Computed values

Formula; Symmetry; Case; Functional; Remark; Result
planar-constrained hexagonal h-AlN with 4.17% of the cations replaced by B and 4.17% by Lu; -; stress-free, one quasi-random Al44B2Lu2N48 cell; HSE06 on r²SCAN+rVV10 geometries; not checked against measurements; "highest filled level relative to the wurtzite phase's (aligned at the anions) 1.38 eV; lowest empty level relative to the wurtzite phase's (aligned at the anions) 0.01 eV"
reaction Sc(MeCp)2* + H* → Sc(MeCp)* + MeCpH* on Sc/Si-terminated ScSi(010) (axes c < a < b); -; MeCpH: 1-methylcyclopentadiene; harmonic transition-state theory on RPBE//rev-vdW-DF2; "the saddle is only one stage's, and another may be higher; DFT didn't follow the whole path"; "log10 of the forward rate constant in s⁻¹ (200 °C, per site at unit coverages) -10.6; log10 of the forward rate constant in s⁻¹ (300 °C, per site at unit coverages) -6.4; log10 of the forward rate constant in s⁻¹ (400 °C, per site at unit coverages) -3.4; log10 of the backward rate constant in s⁻¹ (300 °C, per site at unit coverages) 9.9"
amorphous Ga₂O₃; -; "Ga atom (bonded to 4 O; 3.05 Å from the defect) at an O vacancy holding one H (charge -1; as H on metal; the missing O was bonded to 3 Ga; nearest metals Ga at 1.9 Å, Ga at 2.0 Å, Ga at 2.2 Å, Ga at 3.0 Å and Ga at 3.2 Å)"; r2SCAN; "such values missed their lab check; a learned potential made the glass; metals trap two of the electrons"; "quadrupole coupling C_Q of ⁷¹Ga -19.7 MHz; field-gradient asymmetry η 0.70"
CH₂OH adsorbed on the (111) face of rhodium already covered with 1.9 cyclopentadienyl ligands per square nanometer; -; 1.57 nm² cell; r²SCAN+rVV10//rev-vdW-DF2; "the same calculation in rev-vdW-DF2 missed its lab check on clean surfaces; the slab's lower magnetic state isn't used"; formation energy (against CH4(g), H2O(g) and H2(g)) 1.01 eV
amorphous indium zinc oxide with an atomic In:Zn ratio of 5:1; -; O atom (bonded to 2 In and 1 Zn at 1.93 to 2.13 Å), defect-free, quenched sample 5; r2SCAN; "such values missed their lab check; a learned potential made the glass"; "quadrupole coupling C_Q of ¹⁷O 5.16 MHz; field-gradient asymmetry η 0.38"
tetragonal SrTiO3; I4/mcm; Rh on Ti's site, charge 0, spin 1/2, about C1 symmetry, nucleus: Sr with 12 O at 2.64 to 2.88 Å, 3.36 Å from the atom with the most spin; HSE06; "some of the distortion may be the host's own; the isotropic part lacks core polarization"; "isotropic ⁸⁷Sr hyperfine coupling a -0.51 MHz; axial ⁸⁷Sr hyperfine coupling b (A∥ = a + 2b) -0.20 MHz"
monoclinic ZrO2; P21/c; Ni on Zr's site, charge -1, spin 1/2, about C1 symmetry, nucleus: Ni with 6 O at 1.86 to 2.19 Å, part of the defect and with the most spin; HSE06; not checked against measurements; "quadrupole coupling eQVzz/h of ⁶¹Ni -32.5 MHz; field-gradient asymmetry η 0.23"
product complex for the gas-phase ligand-exchange reaction NiHCl + AlH₃ → NiH₂ + AlH₂Cl; -; triplet; ωB97X-D3(BJ); -; "Al-Cl distance (bond that the reaction forms) 2.11 Å; Al-Cl Mayer bond order (bond that the reaction forms) 1.13"
elementary step Ru(cyclo[C(CHCH₃)CHCHCHCHCH])(CHD)* → Ru(CHD)* + cyclo[C(CHCH₃)CHCHCHCHCH]* over Ru(0001); -; chd: 1,3-cyclohexadiene; rev-vdW-DF2; the barrier may be too low, as DFT didn't follow the whole path; "Ru-C distance in the transition state (breaking bond) 2.83 Å; magnitude of the transition state's imaginary frequency (rigid slab) 35 cm-1; net Bader charge on the adsorbate in the transition state -0.67 e; zero-point correction to the forward barrier 0.01 eV"
Zn2SnO4 (P4122) with Ta on 12.5% of the Sn sites (1.5×10²¹ cm⁻³); -; periodic array of neutral dopants, at the undoped r2SCAN lattice, no spin-orbit coupling; r2SCAN; not checked against measurements; "shift on doping of the lowest level into which the valence band edge splits -0.200 eV; spectral weight of the lowest level into which the valence band edge splits 11 %; shift on doping of the second-lowest level into which the valence band edge splits -0.072 eV; spectral weight of the second-lowest level into which the valence band edge splits 57 %; shift on doping of the third-lowest level into which the valence band edge splits 0.021 eV; spectral weight of the third-lowest level into which the valence band edge splits 24 %"
rearranged amorphous SiO₂ with free OH, then modified by adding 5.5 HF per nm²; -; recoil ejection of SiF2(OH) from the surface, kick along the outward normal to the group SiF2(OH) as a whole, which has 1 Si-O bond to the surface and whose Si lies 1.40 Å below the highest atom, 1.45 nm² cell at 0 K; HSE06 on r²SCAN geometries; "not checked against measurements; a learned potential made the glass"; frozen-atom removal energy (to take neutral SiF2(OH) far away with every atom frozen) 7.37 eV
silicon (100)-(2×1) with a single fluorine on each dimer atom; -; "etch step F(g) → F (on its neighbour Si), with the surface's Si-Si parted (the first reaction of F• near the Ge-Si back bond of (*Si)2(*SiF)GeF; Ge in place of the reacting Si atom), 1.18 nm² cell"; HSE06-D3(BJ)//r²SCAN+rVV10 with a ωB97M-V cluster correction; not checked against measurements; reaction energy (from the separated reactants to the product) -3.26 eV
GaP (gallium phosphide); -; Ga monovacancy neighboring O replacing P, charge -1, spin 1/2, about C1 symmetry, nucleus: P with 3 Ga at 2.33 to 2.37 Å, with the most spin; PBEsol on HSE06 geometries; "the isotropic part lacks core polarization; in a test radical the isotropic part was over 25% off the all-electron value"; "isotropic ³¹P hyperfine coupling a 403 MHz; axial ³¹P hyperfine coupling b (A∥ = a + 2b) 101 MHz"
hydroxylated (1̄11) surface of monoclinic HfO₂ with 2.3 terminal and 2.3 bridging OH groups per nm²; -; N atom (bonded to 2 C and Zr, and to Hf of the surface) of intact adsorbed ZrCp(NMe2)3, coverage 0.76 per nm²; HSE06 ΔSCF on r²SCAN+rVV10 geometries; not checked against measurements; core-level N 1s binding-energy shift (relative to N bonded to 2 C and Zr in gaseous ZrCp(NMe2)3, a mean over 3 such atoms) 0.39 eV
Sn on Hf's site in amorphous Hf41Si11N48; -; mean over sites; RPBE on r²SCAN geometries; "not checked against measurements; a learned potential made the glass; other atoms move most in some hops; some hops end in hardly any well; sites were chosen for an easy hop of the host's atom"; barrier to hop into a neighbouring Hf vacancy 0.66 eV
bare (111)-oriented nickel surface; -; ordered monolayer of the carboxylic acid C13H23F3O2 (R-COOH → RCOO* + ½ H2, R = 12,12,12-trifluorododecyl), 3.85 molecules per nm², 1 per cell; BEEF-vdW on rev-vdW-DF2 geometries; "this kind of calculation missed its lab check; such changes were mostly too negative"; change in work function on coating -0.38 eV
gas-phase dissociative electron attachment e⁻ + Ni(vtms)(CO)3 → Ni(CO)3⁻ + SiMe3(vinyl); -; vtms: vinyltrimethylsilane; PBE0-D3(BJ)//ωB97X-D3(BJ); not checked against measurements; thermochemical threshold energy at 0 K -0.40 eV
O vacancy with added 2 H near the interface of SiO2 on relaxed Si0.25Ge0.75(001); -; 0.0 Å into the amorphous SiO2 from interface 1; HISS; "one site in one model; not checked against measurements"; passivation reaction energy (negative if exothermic) exchanging atoms with H2 molecules (Fermi level at mid-gap of Si0.25Ge0.75) -0.13 eV
β-Si₃N₄(0001) surface with 6.0 NH₂ groups and 6.0 NH groups per nm²; -; "etch step (*N)SiF3 + H2S(g) → *NH + SiF3(SH)(g) (H2S breaking the last Si-N back bond; once the site has reacted with 2 HF; the site also has a dative bond), 1.50 nm² cell"; HSE06-D3(BJ)//r²SCAN+rVV10; the reference surface relaxed to a lower form; "calculated gap of the thin slab with its surface states (before the step) 4.61 eV; highest occupied level of the slab (before the step, relative to vacuum) -5.58 eV; lowest unoccupied level of the slab (before the step, relative to vacuum) -0.98 eV"
polar orthorhombic (Pca21) HfO2 with C on 3.12% of the anion sites and compensating vacancies on 3.12% of the O sites; -; stress-free, Hf32C2O60 cell; r²SCAN+rVV10; not checked against measurements; calculated band gap (counting any defect levels) 1.2 eV
polar orthorhombic (space group No. 29) Hf₀.₅Zr₀.₅O₂ co-substituted with Al (6.25% of cation sites) and Ti (3.12% of cation sites) plus compensating O-site vacancies (1.56% of O sites); -; stress-free, one quasi-random Zr15Hf14Al2TiO63 cell; PBEsol; -; "mean static permittivity (at fixed strain) 27.2; static permittivity along the long axis a (at fixed strain) 21.6; static permittivity along b (at fixed strain) 28.7; static permittivity along the polar axis c (at fixed strain) 31.2"
cubic dysprosium oxide; -; interstitial Ti atom; DD-RSH-CAM; "a lower state may be missing; less sure for a partly filled d or f shell; the host's gap may be too wide; this method missed its lab check"; "transition level above valence band (+4/+3) 3.14 eV; transition level below conduction band (+4/+3) 3.59 eV; transition level above valence band (+3/+2) 3.86 eV; transition level below conduction band (+3/+2) 2.86 eV; transition level above valence band (+2/+1) 5.24 eV; transition level below conduction band (+2/+1) 1.49 eV"
clean InAs(001) beta2(2x4); -; reaction PH2C(CH3)3(g) → PHC(CH3)3* + H* (dissociative adsorption) at the two atoms of one dimer (bare As and bare As), the dimer is a top one, 2.96 nm² cell; transition-state theory on HSE06-D3(BJ)//r²SCAN+rVV10; "r2SCAN+rVV10 missed its lab check on barriers; the adsorbed state is at another site"; "log10 of the rate constant of crossing the barrier in s⁻¹ (from the adsorbed state, 400 °C) -0.3; log10 of the rate constant of crossing the barrier in s⁻¹ (from the adsorbed state, 550 °C) 2.2; log10 of the rate constant of crossing the barrier in s⁻¹ (from the adsorbed state, 700 °C) 3.9"
SiO₂-covered Si(110); -; "added N atom (bonded to 2 H at 1.01 Å and 1 Si at 1.70 Å; 2.0 Å into the amorphous SiO2 from the interface) at a Si dangling bond (backed by two O and one Si) with added NH2 (charge 0; 1.7 Å into the amorphous SiO2 from the interface) in a stack"; HSE06; one small model of the interface; intrinsic-atomic-orbital (IAO) charge of N (ground state) -0.94 e